Simulation summary

| Crystal | Symmetry | Functional | Atomic volume [Å³ per atom] |
|---|---|---|---|
| ordered In<sub>0.5</sub>Ga<sub>0.5</sub>Se | R3m, #160 | DFT-LDA | 26.0 |
| K<sub>2</sub>TaNbO<sub>6</sub> | P4/mmm, #123 | GGA-PBEsol | 12.7 |